First-principles data

adsorbate-free Cu (111) facet, surface Cu atom (bonded to H and 9 Cu; 0.1 Å above the adsorbate-free surface's top heavy atom; one of 3 alike) beside the adsorbed product of the step Et* → CH2=CH2* + H* (earlier: Et is adsorbed alone), θ = 1.14 nm⁻² by r²SCAN on r²SCAN+rVV10 geometries (remark: the product may have lower forms) → Bader charge on Cu in the ground state 0.07 e, QTAIM charge of Cu in the presence of the core hole, including the hole's charge 0.55 e